wurtzite GaN (P63mc), As on N's site next to Mn on Ga's site, in its lowest form at each charge | DD-r2SCAN (remark: not checked against measurements) | acceptor ionization energy (0/-1) 2.74 eV | pressure coefficient of the (0/-1) charge transition level with respect to the valence band edge 21 meV/GPa | rate of change with pressure of E$_C$ − E$_T$ for the (0/-1) level 17 meV/GPa
monoclinic hafnia, H$_\text{i}$-O$_\text{i}$ pair, net spin 1 μB at charge -2 and 0 μB at charge -3, in a metastable form at charge -2 | hybrid DFT (HSE06) (remark: one charge is never the lowest (negative U); the pair isn't bound at some charges) | (-2/-3) CTL above the VBM 2.83 eV | (-2/-3) CTL below the CBM 2.89 eV
diamond cubic Si (Fd-3m), Pt on Si's site next to interstitial Li, net spin 1 μB at charge 0 and 2 μB at charge -1 | DFT (r2SCAN) (remark: the spin is unsure; this method missed its lab check) | acceptor ionization energy (0/-1) 0.69 eV | (0/-1) CTL below the CBM 0.08 eV
zinc-blende gallium phosphide, Pd$_\text{Ga}$ | DD-RSH-CAM (remark: less sure for a partly filled d or f shell; a charge may not be stable) | (-2/-3) CTL above the VBM 2.22 eV | (-2/-3) CTL below the CBM 0.09 eV